First-principles data

| Crystal | Symmetry | System | Method | Mean ε$_{trans}$ [%] |
|---|---|---|---|---|
| CdMgSSe | R3m, No. 160 | +0.75% axial strain in the [0001] direction | hybrid DFT (HSE06) | -0.214 |
| Cu$_{2}$NbO$_{6}$V | R3, No. 146 | -3% axial strain in the [0001] direction | DFT (r2SCAN) | 0.674 |